Simulation summary

- SrRhSn3 (space group I4mm): r2SCAN meta-GGA real part of the relative permittivity at 633 nm -0.01, imaginary dielectric function ε$_2$(633 nm) 15
- PtRh$_8$La$_3$ (space group R$\bar{3}$m, no. 166): r2SCAN meta-GGA real part of the relative permittivity at 633 nm -11, imaginary dielectric function ε$_2$(633 nm) 28
- InY$_2$Ge$_2$ (space group P4/mbm, no. 127): r2SCAN meta-GGA real part of the relative permittivity at 633 nm -2.4, imaginary dielectric function ε$_2$(633 nm) 25
- Sn$_3$Ga$_2$ (space group R$\bar{3}$c, no. 167): r2SCAN meta-GGA real part of the relative permittivity at 633 nm -37, imaginary dielectric function ε$_2$(633 nm) 29
- IrNiW$_2$ (space group Pmmm, no. 47): r2SCAN meta-GGA real part of the relative permittivity at 633 nm 0.49, imaginary dielectric function ε$_2$(633 nm) 35
- Zn$_2$NiCo (space group P4/mmm, no. 123): r2SCAN meta-GGA real part of the relative permittivity at 633 nm -9.0, imaginary dielectric function ε$_2$(633 nm) 17
- Ti$_2$ZrSc$_3$N$_6$ (space group C2/m, no. 12): r2SCAN meta-GGA real part of the relative permittivity at 633 nm -1.2, imaginary dielectric function ε$_2$(633 nm) 2.1
- SrMgPdGa (space group R3m): r2SCAN meta-GGA real part of the relative permittivity at 633 nm -7.3, imaginary dielectric function ε$_2$(633 nm) 10
- PtHf$_3$N (space group Cmcm, no. 63): r2SCAN meta-GGA real part of the relative permittivity at 633 nm -0.77, imaginary dielectric function ε$_2$(633 nm) 18
- Zn$_{15}$Ir (space group P$\bar{6}$m2, no. 187): r2SCAN meta-GGA real part of the relative permittivity at 633 nm -7.9, imaginary dielectric function ε$_2$(633 nm) 31
- Au$_3$Ho (space group Pmmn, no. 59): r2SCAN meta-GGA real part of the relative permittivity at 633 nm -9.6, imaginary dielectric function ε$_2$(633 nm) 17
- BaNi2P2 (space group Fddd): r2SCAN meta-GGA real part of the relative permittivity at 633 nm -4.0, imaginary dielectric function ε$_2$(633 nm) 5.6
- NiLaAs (space group P$\bar{6}$m2, no. 187): r2SCAN meta-GGA real part of the relative permittivity at 633 nm 6.3, imaginary dielectric function ε$_2$(633 nm) 16
- Co$_2$TaTi (space group Fm$\bar{3}$m, no. 225): r2SCAN meta-GGA real part of the relative permittivity at 633 nm 10, imaginary dielectric function ε$_2$(633 nm) 18
- AlZn$_6$Ag (space group P4/mmm, no. 123): r2SCAN meta-GGA real part of the relative permittivity at 633 nm -37, imaginary dielectric function ε$_2$(633 nm) 13
- Zn$_2$AuCu$_5$ (space group Pbam, no. 55): r2SCAN meta-GGA real part of the relative permittivity at 633 nm -13, imaginary dielectric function ε$_2$(633 nm) 4.8